First-principles data

compound  space group  case  method  result
Mg5ZnTe6  P-31m  +2% uniaxial strain along [0001]  PBEsol  energy relative to the unstrained cell 2.390 meV/atom; uniaxial stress, positive in tension 1.388 GPa
rhombohedral CuGePS  R3m  +1.12% [1$\bar{1}$00]/[11$\bar{2}$0] shear strain  HSE06  energy relative to the unstrained cell 0.362 meV/atom; shear stress 0.542 GPa
trigonal InGa$_{5}$Bi$_{6}$  P3m1  (0001) biaxial strain, ε$_{∥}$ = -3%, ε$_{⊥}$ = 0  r2SCAN  energy relative to the unstrained cell 20.04 meV/atom; mean in-plane stress, positive in tension -3.373 GPa
rhombohedral CdZn$_{4}$S$_{2}$Te$_{3}$  R3m  (10$\bar{1}$0) biaxial strain, ε = -1.6%  r2SCAN  energy relative to the unstrained cell 4.174 meV/atom; mean in-plane stress, positive in tension -1.621 GPa
Cs$_{2}$KCuF$_{6}$ double perovskite  -  (111) biaxial strain, ε = -1.6%  MACE-MPA-0 (machine-learned potential)  energy relative to the unstrained cell 1.700 meV/atom; mean in-plane stress, positive in tension -0.924 GPa
triclinic Au$_{2}$Tl$_{2}$I$_{3}$Br$_{5}$  P1  (001) biaxial strain, ε$_{∥}$ = +3%, ε$_{⊥}$ = 0  rVV10  energy relative to the unstrained cell 6.483 meV/atom; mean in-plane stress, positive in tension 0.875 GPa
tetragonal ordered K0.5Rb1.5PtH2  P-4m2  uniaxial strain ∥ [100]: -2.4%  r2SCAN  energy relative to the unstrained cell 1.344 meV/atom; uniaxial stress, positive in tension -0.687 GPa
rhombohedral CdGaSbSe  R3m  (0001) biaxial strain, ε = -1%  r2SCAN  energy relative to the unstrained cell 2.148 meV/atom; mean in-plane stress, positive in tension -1.097 GPa
tetragonal B$_{4}$PAsSb$_{2}$  I$\bar{4}$2m  (001) biaxial strain, ε = +1.5%  PBEsol  energy relative to the unstrained cell 5.404 meV/atom; mean in-plane stress, positive in tension 3.761 GPa
cubic Ti$_{2}$WNi  Fm$\bar{3}$m  ε = +1.5% along [001], all other strain components zero  MACE-MPA-0 (machine-learned potential)  energy relative to the unstrained cell 2.595 meV/atom; uniaxial stress, positive in tension 3.697 GPa
trigonal HfTi$_{3}$Si$_{2}$C$_{6}$  P3m1  (0001) biaxial strain, ε = +0.75%  LDA  energy relative to the unstrained cell 1.352 meV/atom; mean in-plane stress, positive in tension 2.454 GPa
trigonal Ga$_{3}$AlAs$_{2}$Sb$_{2}$  P3m1  (11$\bar{2}$0) biaxial strain, ε = -2%  PBEsol  energy relative to the unstrained cell 7.583 meV/atom; mean in-plane stress, positive in tension -2.452 GPa